DFT results

compound, symmetry, system, theory, remark, result, measured
TaNbCr2C2, P3m1, -, DFT (PBEsol), -, DOS near EF (about ±0.4 eV) 0.504 states/eV per atom, -
monoclinic TiGeO4, P21, "(4,4) superlattice", DFT (PBEsol), doubtful, hole effective mass (harmonic mean over directions) 3.379 m₀, -
hexagonal RbZnP, P63/mmc, -, DFT (PBEsol), doubtful, static dielectric constant ε0 12, -
rhombohedral Ti2Ru3BiSb, R3m, "(1,1) superlattice", MVS, -, conduction-band effective mass 0.64 m₀, -
orthorhombic InSe, Pnnm, -, DFT (r2SCAN), -, mass per unit volume 5.798 g cm⁻³; average distance from each atom to its closest neighbor 2.648 Å; length of lattice vector a 4.870 Å; lattice parameter b 11.02 Å; c-axis length 4.137 Å; Se–neighbour distance averaged over the 3 closest atoms 2.676 Å, InSe (phase not stated): density 5.55 g/cm³
orthorhombic PdCd2Cu2Au2, Pmm2, "(1,1) superlattice", TASK, -, DOS near EF (about ±0.4 eV) 0.278 states/eV per atom, -
SrH2S2, -, two-dimensional (2D) nanosheet, rVV10, -, calculated Eg 3.7 eV, -
La2ZnCdSi2, Pc, 2 + 2 superlattice, DFT (r2SCAN), -, Zn–neighbour distance averaged over the 3 closest atoms 2.439 Å; Cd–neighbour distance averaged over the 3 closest atoms 2.592 Å, -
orthorhombic BaCaAg4, Pmmm, "(1,1) superlattice", MS2, doubtful: it includes the strain energy of another functional's geometry, enthalpy of formation -0.2 eV atom⁻¹, -
Ga2BiAs, P-4m2, -, DFT (r2SCAN), -, enthalpy of formation -0.2 eV atom⁻¹, -
monoclinic Pd2AlSn, P21/c, "(2,2) superlattice", hybrid DFT (HSE06), -, DOS near EF (about ±0.4 eV) 0.229 states/eV per atom, -
trigonal LaZrCo2Ge2, P-3m1, -, DFT (LDA), -, DOS near EF (about ±0.4 eV) 0.674 states/eV per atom, -